Computed values

MoO2I2 (g) + 3 CH3CH2OH (g) = Mo (s) + 3 CH3CHO (g) + 2 H2O (g) + 2 HI (g) was studied in ωB97M(2) with measured sublimation enthalpies (remark: the same calculation in ωB97M-V missed its lab check), where its enthalpy change of the reaction at 298 K equals 2.22 eV.
the reaction Ru(tmm)(CO)3(g) + 4 (CH3)2NNH2(g) → Ru(s) + 4 CH3NCH2(g) + 4 HCN(g) + 3 CO(g) + 7 H2(g) (tmm: trimethylenemethane) was studied in CCSD(T) with measured sublimation enthalpies, where its enthalpy change of the reaction at 298 K equals 5.96 eV.